compound  case  method  remark  result
decomposition of surface-bound CH$_{2}$NCH to surface-bound CH$_{2}$ and HCN on aluminum-terminated Ni$_{2}$Al$_{3}$(10-11)  -  r2SCAN+rVV10//rev-vdW-DF2  the same calculation in rev-vdW-DF2 missed its lab check  activation barrier relative to the adsorbed reactant 0.99 eV
the reaction Al(N(CH3)2)3* → Al(N(CH3)2)2* + N(CH3)2* on Al/Ni-terminated NiAl(110) precovered with 21.9 Ni per nm²  1.64 nm² cell  rev-vdW-DF2  this method missed its lab check on clean surfaces' barriers; the program warned about an electronic state  activation barrier relative to the adsorbed reactant 0.48 eV; transition-state energy referenced to the vapor-phase reactant -3.11 eV; change in transition-state energy from the clean surface, with both energies relative to the gas -1.23 eV
HCOOH* → CHOH* + O* on Ir(111) already carrying 7.8 × 10¹⁴ Cl adatoms/cm²  1.03 nm² surface supercell  rev-vdW-DF2  this method missed its lab check on clean surfaces' barriers; the layer rearranges into a higher form than its reference, and a lower one may exist; the search may have missed a lower arrangement of the layer  activation barrier relative to the adsorbed reactant 1.61 eV; activation energy of the reverse reaction from the separately adsorbed products 0.80 eV; transition-state energy referenced to the vapor-phase reactant 1.32 eV
the reaction RhCl3* → RhCl2* + Cl* on Rh(111) precovered with 7.9 NH per nm²  1.01 nm² cell  r2SCAN+rVV10//rev-vdW-DF2  the same calculation in rev-vdW-DF2 missed its lab check on clean surfaces' barriers; the layer rearranges into a higher form than its reference, and a lower one may exist; the slab's lower magnetic state isn't used  activation barrier relative to the adsorbed reactant 0.37 eV; transition-state energy referenced to the vapor-phase reactant -3.67 eV
the reaction Ru(hfac)2(CO)2* → Ru(CF3C(O)CC(CF3)O)(hfac)(CO)2* + H* on Ru(0001) precovered with 5.0 H per nm²  1.59 nm² cell, hfac: hexafluoroacetylacetonate  optB88-vdW//rev-vdW-DF2  the same calculation in rev-vdW-DF2 missed its lab check on clean surfaces' barriers; the search may have missed a lower arrangement of the layer  activation barrier relative to the adsorbed reactant 0.94 eV; change in transition-state energy from the clean surface, with both energies relative to the gas -0.08 eV
Pt(111) surface reaction cyclo[C(CO)CCHCHCH](ad) → cyclo[CCCHCHCH](ad) + CO(ad)  -  optB88-vdW//rev-vdW-DF2  the same calculation in rev-vdW-DF2 missed its lab check  activation barrier relative to the adsorbed reactant 0.95 eV
reaction Ni(iPr-amd)2* → Ni(CH3CH(CH3)NC(CH2)NCH(CH3)CH3)(iPr-amd)* + H* on Ni/Si-terminated NiSi(111) precovered with 3.9 I per nm²  1.54 nm² cell, iPr-amd: N,N'-diisopropylacetamidinate  rev-vdW-DF2  this method missed its lab check on clean surfaces' barriers; the barrier may be too high, as the path starts above the reactants' lowest state  activation barrier relative to the adsorbed reactant 1.79 eV; transition-state energy referenced to the vapor-phase reactant 0.36 eV
the reaction WO(C2H4)Cl3* → WOCl3* + C2H4* on W(110)  -  optB88-vdW//rev-vdW-DF2  the same calculation in rev-vdW-DF2 missed its lab check; only an estimate, as no saddle converged  activation barrier relative to the adsorbed reactant 0.89 eV
the reaction Si3H8* → SiH3SiH2* + SiH3* on Si-terminated C54-TiSi2(111) precovered with 3.9 (Cp) per nm²  1.82 nm² cell  rev-vdW-DF2  this method missed its lab check on clean surfaces' barriers; it may split as it lands; the layer has a lower arrangement that the search missed; the saddle has no imaginary mode on a rigid slab; the layer rearranges into a higher form than its reference, and a lower one may exist; DFT didn't follow the whole path  activation barrier relative to the adsorbed reactant 2.30 eV
Si$_{3}$H$_{8}$* scission to SiH$_{3}$SiHSiH$_{3}$* + H* on Si-terminated CoSi$_{2}$ (111) precovered by 3.4 C5H4Et (EtCp) nm⁻²  1.49 nm² surface supercell  optB88-vdW//rev-vdW-DF2  the same calculation in rev-vdW-DF2 missed its lab check on clean surfaces' barriers; the layer has a lower arrangement that the search missed  activation barrier relative to the adsorbed reactant 1.98 eV; transition-state energy referenced to the vapor-phase reactant 1.35 eV
dissociation of adsorbed cyclo[CH(SiI)CHCHCHCH] into adsorbed Cp and adsorbed SiI on Mo/Si-terminated tetragonal MoSi$_{2}$(110)  -  rev-vdW-DF2  this method missed its lab check; the saddle has no imaginary mode on a rigid slab; the barrier may be too low, as DFT didn't follow the whole path; a much lower path may exist  activation barrier relative to the adsorbed reactant 1.25 eV
the reaction NH3* → NH2* + H* on Mo(321) precovered with 1.8 acac per nm²  1.67 nm² cell, acac: acetylacetonate  r2SCAN+rVV10//rev-vdW-DF2  the same calculation in rev-vdW-DF2 missed its lab check on clean surfaces' barriers; the layer has a lower arrangement that the search missed  activation barrier relative to the adsorbed reactant 0.61 eV; activation energy of the reverse reaction from the separately adsorbed products 2.27 eV
the reaction AlClI* → AlI* + Cl* on Al/Cu-terminated η2-CuAl(001) (axes b < c < a)  -  optB88-vdW//rev-vdW-DF2  the same calculation in rev-vdW-DF2 missed its lab check  activation barrier relative to the adsorbed reactant 0.36 eV
the reaction N(CH3)2* → CH3NCH2* + H* on Co/Si-terminated CoSi(100) precovered with 12.8 Si per nm²  1.17 nm² cell  RPBE//rev-vdW-DF2  the barrier may be too high, as the path starts above the reactants' lowest state; the surface itself rearranges  activation barrier relative to the adsorbed reactant 1.44 eV; change in transition-state energy from the clean surface, with both energies relative to the gas 0.61 eV
reaction AlH(N(CH3)2)2* → Al(N(CH3)2)2* + H* on Al-terminated D023-ZrAl3(110)  -  r2SCAN+rVV10//rev-vdW-DF2  the same calculation in rev-vdW-DF2 missed its lab check  activation barrier relative to the adsorbed reactant 0.44 eV; transition-state energy referenced to the vapor-phase reactant -2.86 eV
the reaction AlH(CH3)2Cl* → AlH(CH3)Cl* + CH3* on Al/Ru-terminated RuAl(110)  -  r2SCAN+rVV10//rev-vdW-DF2  the same calculation in rev-vdW-DF2 missed its lab check; only an estimate, as no saddle converged; the slab's lower magnetic state isn't used; further bonds break past the saddle  activation barrier relative to the adsorbed reactant 0.07 eV
reaction Ta(NH3)(Cp)* → Ta(NH3)* + (Cp)* on N-terminated ε-TaN(10-11)  -  rev-vdW-DF2  this method missed its lab check; the barrier may be far too high, as the path may not begin at the reactant's lowest pose; DFT didn't follow the whole path  activation barrier relative to the adsorbed reactant 1.44 eV
the reaction Si2Cl6* → 2 SiCl3* on Si-terminated NbSi2(10-12) precovered with 13.7 Si per nm²  1.53 nm² cell  rev-vdW-DF2  this method missed its lab check on clean surfaces' barriers; the layer has a lower arrangement that the search missed; DFT didn't follow the whole path  activation barrier relative to the adsorbed reactant 0.64 eV; transition-state energy referenced to the vapor-phase reactant 0.03 eV
reaction CuI* → Cu* + I* on Al/Cu-terminated θ-CuAl2(101)  -  rev-vdW-DF2  this method missed its lab check  activation barrier relative to the adsorbed reactant 0.03 eV; transition-state energy referenced to the vapor-phase reactant -3.26 eV
reaction Rh(Cp)* → Rh(cyclo[CCHCHCHCH])* + H* on Si-terminated MnP-type RhSi(011) (axes b < a < c) precovered with 15.2 Si per nm²  1.58 nm² surface supercell  rev-vdW-DF2  this method missed its lab check on clean surfaces' barriers; the surface itself rearranges  activation barrier relative to the adsorbed reactant 1.36 eV
reaction TiCpCl3* → TiCpCl2* + Cl* on Al-terminated Al3Ti(110) precovered with 17.1 Al per nm²  1.4 nm² surface supercell  RPBE//rev-vdW-DF2  the path may rise further; only an estimate, as no saddle converged  activation barrier relative to the adsorbed reactant 0.35 eV; transition-state energy referenced to the vapor-phase reactant 0.40 eV
reaction HfH(Cp)* → HfH* + (Cp)* on Hf/N-terminated HfN(100)  -  rev-vdW-DF2  this method missed its lab check  activation barrier relative to the adsorbed reactant 1.88 eV
SiHI$_{2}$* → SiI$_{2}$* + H* on F-precovered, Si-terminated Mo$_{3}$Si(110) (14.8 F/nm²)  1.35 nm² surface supercell  rev-vdW-DF2  this method missed its lab check on clean surfaces' barriers; the surface itself rearranges; the layer rearranges into a higher form than its reference, and a lower one may exist; the layer has a lower arrangement that the search missed; may include a further rebuilding of the surface  activation barrier relative to the adsorbed reactant 0.42 eV
reaction AlCl3* → AlCl2* + Cl* on Al-terminated γ-TiAl(110) precovered with 8.8 Cl per nm²  1.37 nm² surface supercell  optB88-vdW//rev-vdW-DF2  the same calculation in rev-vdW-DF2 missed its lab check on clean surfaces' barriers; the surface itself rearranges; the layer rearranges into a higher form than its reference, and a lower one may exist; an adsorbed state may be short-lived; the layer has a lower arrangement that the search missed; the search may have missed a lower arrangement of the layer; may include a further rebuilding of the surface; the layer is metastable; only an estimate, as no saddle converged  activation barrier relative to the adsorbed reactant 1.20 eV